Simulation summary

At the PBEsol level, Zn4S3Te (space group I-42m) shows a density of 4.771 g/cm3, an avg. NN distance rNN of 2.361 Å, a unit-cell edge length a of 5.535 Å, a length of lattice vector c of 11.03 Å and an average distance between S and its 4 nearest neighbours of 2.342 Å.
At the r²SCAN level, Os4Mo4V5Ta3 (space group #215) shows a density of 13.58 g/cm3, an avg. NN distance rNN of 2.661 Å, a unit-cell edge length a of 6.192 Å, an average distance between Ta and its 8 nearest neighbours of 2.693 Å and an average distance between V and its 8 nearest neighbours of 2.675 Å.
At the r²SCAN level, GaAl5Pd3Ru3 (space group #35) shows a density of 8.355 g/cm3, an avg. NN distance rNN of 2.577 Å, a unit-cell edge length a of 4.298 Å, a unit-cell parameter b of 12.90 Å, a length of lattice vector c of 5.931 Å and an average distance between Ga and its 14 nearest neighbours of 2.789 Å.
At the PBEsol level, Cr3FeCo4 (space group Fmm2) shows a density of 8.987 g/cm3, an avg. NN distance rNN of 2.410 Å, a unit-cell edge length a of 4.885 Å, a unit-cell parameter b of 7.883 Å, a length of lattice vector c of 8.590 Å and an average distance between Cr and its 12 nearest neighbours of 2.448 Å.
At the r²SCAN level, Ni8LaCa2Sr (space group #160) shows a density of 6.836 g/cm3, an avg. NN distance rNN of 2.669 Å, a unit-cell edge length a of 5.097 Å, a length of lattice vector c of 25.14 Å, an average distance between Ca and its 16 nearest neighbours of 3.003 Å and an average distance between Sr and its 16 nearest neighbours of 3.055 Å.
At the r²SCAN level, Zr2PtGeSi (space group C2/m) shows a density of 9.090 g/cm3, an avg. NN distance rNN of 2.581 Å, a unit-cell edge length a of 10.33 Å, a unit-cell parameter b of 3.968 Å, a length of lattice vector c of 9.654 Å and a β (conventional cell) of 118.0 degrees.
At the r²SCAN level, Sc2O3 (space group #167) shows a density of 3.887 g/cm3, an avg. NN distance rNN of 2.072 Å, a unit-cell edge length a of 5.349 Å, a length of lattice vector c of 14.27 Å and an average distance between Sc and its 6 nearest neighbours of 2.136 Å. In experiments on Sc2O3 (Ia-3), the density is 3.86 g/cm³ (calculated theoretical (pore-free) density).
According to r²SCAN+D3(BJ), PtHf2S2Te3Se (space group #8) has a density of 7.434 g/cm3, an avg. NN distance rNN of 2.576 Å, a unit-cell edge length a of 14.46 Å, a unit-cell parameter b of 3.778 Å, a length of lattice vector c of 9.480 Å and a β (conventional cell) of 111.6 degrees.
According to r²SCAN, Ni8CoMn2Fe (space group #162) has a density of 8.613 g/cm3, an avg. NN distance rNN of 2.480 Å, a unit-cell edge length a of 4.355 Å, a length of lattice vector c of 8.149 Å, an average distance between Co and its 12 nearest neighbours of 2.519 Å and an average distance between Mn and its 12 nearest neighbours of 2.524 Å.
At the PBEsol level, Cu2Mg2Sc (space group #2) shows a density of 4.055 g/cm3 and an avg. NN distance rNN of 2.578 Å.
According to r²SCAN, ZnHgBe2TeSe3 (space group #8) has a density of 5.883 g/cm3, an avg. NN distance rNN of 2.390 Å, a unit-cell edge length a of 27.63 Å, a unit-cell parameter b of 3.978 Å, a length of lattice vector c of 6.876 Å and a β (conventional cell) of 104.3 degrees.
At the r²SCAN level, PdRhY2 (space group #139) shows a density of 7.784 g/cm3, an avg. NN distance rNN of 2.993 Å and an average distance between Y and its 8 nearest neighbours of 2.993 Å.
According to r²SCAN, NbW5Ga2 (space group P-4m2) has a density of 15.32 g/cm3, an avg. NN distance rNN of 2.569 Å, a unit-cell edge length a of 5.010 Å, a length of lattice vector c of 4.974 Å, an average distance between W and its 14 nearest neighbours of 2.904 Å and an average distance between Nb and its 14 nearest neighbours of 2.907 Å.
At the r²SCAN level, Ru6TiScB (space group #216) shows a density of 9.480 g/cm3, an avg. NN distance rNN of 2.244 Å, a unit-cell edge length a of 7.924 Å, an average distance between Sc and its 12 nearest neighbours of 2.803 Å and an average distance between Ti and its 12 nearest neighbours of 2.803 Å.
At the r²SCAN level, La4Ir4Zn3Pd (space group P2/m) shows a density of 11.73 g/cm3, an avg. NN distance rNN of 2.774 Å, a unit-cell edge length a of 5.155 Å, a unit-cell parameter b of 5.759 Å, a length of lattice vector c of 7.771 Å and a β (conventional cell) of 92.73 degrees.
According to PBEsol, Fe2Rh5AuAl4 (space group I4/mmm) has a density of 9.552 g/cm3, an avg. NN distance rNN of 2.556 Å, a unit-cell edge length a of 4.077 Å, a length of lattice vector c of 19.48 Å, an average distance between Rh and its 8 nearest neighbours of 2.590 Å and an average distance between Au and its 8 nearest neighbours of 2.691 Å.
According to r²SCAN, CdLiAgSiSe4 (space group #82) has a density of 4.792 g/cm3, an avg. NN distance rNN of 2.410 Å, a unit-cell edge length a of 5.791 Å, a length of lattice vector c of 11.81 Å and an average distance between Se and its 4 nearest neighbours of 2.533 Å.
According to r²SCAN, Ni16AuPd3V4 (space group #215) has a density of 9.827 g/cm3, an avg. NN distance rNN of 2.435 Å, a unit-cell edge length a of 6.545 Å, an average distance between Pd and its 16 nearest neighbours of 2.738 Å and an average distance between Au and its 16 nearest neighbours of 2.762 Å.
At the r²SCAN level, Hf6CN (space group P312) shows a density of 12.89 g/cm3, an avg. NN distance rNN of 2.241 Å, a unit-cell edge length a of 5.593 Å, a length of lattice vector c of 5.217 Å, an average distance between N and its 6 nearest neighbours of 2.239 Å and an average distance between C and its 6 nearest neighbours of 2.253 Å.
According to r²SCAN, NiVZr6O2 (space group #38) has a density of 6.885 g/cm3, an avg. NN distance rNN of 2.382 Å, a unit-cell edge length a of 8.788 Å, a unit-cell parameter b of 3.325 Å, a length of lattice vector c of 11.37 Å and an average distance between Ni and its 6 nearest neighbours of 2.688 Å.
According to r²SCAN, Ir2Sc12Te3Se (space group #174) has a density of 5.883 g/cm3, an avg. NN distance rNN of 2.848 Å, a unit-cell edge length a of 7.693 Å, a length of lattice vector c of 7.631 Å, an average distance between Te and its 9 nearest neighbours of 3.038 Å and an average distance between Se and its 9 nearest neighbours of 2.978 Å.
According to r²SCAN, SrPtSb2 (space group Cmcm) has a density of 8.090 g/cm3, an avg. NN distance rNN of 2.854 Å, a unit-cell edge length a of 4.722 Å, a unit-cell parameter b of 18.16 Å, a length of lattice vector c of 5.039 Å and an average distance between Sb and its 3 nearest neighbours of 2.760 Å.
At the PBEsol level, Mo2WReNb8 (space group #12) shows a density of 10.88 g/cm3, an avg. NN distance rNN of 2.752 Å, a unit-cell edge length a of 9.068 Å, a unit-cell parameter b of 9.062 Å, a length of lattice vector c of 5.349 Å and a β (conventional cell) of 115.0 degrees.
According to r²SCAN+D3(BJ), PtZr4HfS12 (space group #12) has a density of 4.681 g/cm3, an avg. NN distance rNN of 2.497 Å, a unit-cell edge length a of 13.30 Å, a unit-cell parameter b of 10.83 Å, a length of lattice vector c of 6.263 Å and a β (conventional cell) of 117.9 degrees.